Simulation summary

MgZr3Pd12 in P4/mmm, neutral Mg antisite on the Pd site (site 3 of 5), 32-atom host supercell, chemical potentials taken from the elemental phases / optB86b-vdW (remark: doubtful: it includes the strain energy of another functional's geometry) / formation energy: 0.94 eV
WRuO4 in Cmmm, neutral Ru antisite on the W site, 24-atom host supercell, chemical potentials taken from the elemental phases / optB88-vdW (remark: doubtful: it includes the strain energy of another functional's geometry) / formation energy: 2.50 eV